DFT results

the RPA on the bulk modulus (on r²SCAN's orbitals) predicts that Zr4C3N [No. 166] has a RPA bulk modulus of 242 GPa.
optB86b-vdW predicts that TeSe [P3121] has an average volume per atom of 28.9 Å³/atom.
r²SCAN gives the (010) face of Fe7Al12 [No. 2] a γ_surf of 1.74 J/m².
r²SCAN predicts that the (001) face of KNaMg2Si4O10F2 [No. 12] has a γ_surf of 0.23 J/m².
r²SCAN+rVV10 predicts that BaAl4S7 [No. 31] has a net magnetization of 0.00 μB per atom.
r²SCAN predicts that the (103) face of GdNi2P2 [No. 139] has a WF of 3.86 eV.
r²SCAN predicts that ZrSb12O20 [No. 197] has an E_f of -1.49 eV per atom.
r²SCAN+rVV10 gives the (001) surface of Sn5Se6 [C2/m] an ionization energy of 4.81 eV.
r²SCAN+rVV10 predicts that Hf3Te2 [No. 139] has an E_f of -0.71 eV per atom.
r²SCAN predicts that Ru3Al2Si4 [No. 63] has an average volume per atom of 14.0 Å³/atom.
r²SCAN predicts that the (0001) face of hexagonal LiZnSb [No. 186] has a γ_surf of 0.42 J/m².
r²SCAN gives the (321) face of bcc Fe a WF of 4.27 eV. Experimentally, Fe (Im-3m) has a work function of 4.31 eV (polycrystal).